First-principles data

Compound & Space group & System & Functional & Remark & Result \\
\hline
N vacancy near the interface of SiO2 on Si3N4 (model 2) & - & at a depth of 0.4 Å in amorphous SiO$_{2}$ from interface 2, 3-fold coordinated by Si & HSE & one site in one model; the defect moves or rebonds away from this site & net spin polarization N↑ − N↓ in charge state 0 1 μB; minimum Si–Si distance across the vacancy (q = 0) 3.14 Å; peak single-atom spin from Hirshfeld population analysis, on Si, in the 0 charge state 0.59 μB \\
β-Si$_{3}$N$_{4}$(0001) (6.0 OH nm⁻², 6.0 NH nm⁻²) covered with 5.3 nm⁻² of adsorbed HCl & - & removal of one surface atom as SiCl4(g), cell area 1.50 nm² & rev-vdW-DF2//r²SCAN+rVV10 & not checked against measurements; a rebuilt layer, which a real surface needn't reach; an upper bound; the starting surface has a lower form & E$_{removal}$ (easiest site found, any ligands from the surface) 4.38 eV \\
gaseous RuH(CH3O)Cl2(CO)2 & - & - & r²SCAN-D4//ωB97X-D3(BJ) & - & triplet energy relative to the singlet state 18.6 kJ mol⁻¹ \\
wurtzite GaN & P63mc & Mn on Ga's site next to S on N's site, in its lowest form at each charge & HSE & its two charges lie on unlike sites or axes; not checked against measurements & (+/0) defect level above the top of the valence band 1.24 eV; pressure dependence of the (+1/0) level above E$_{V}$, d(E$_{T}$ − E$_{V}$)/dP 12 meV/GPa; pressure coefficient of the energy separation from the (+1/0) level up to the CBM 26 meV/GPa \\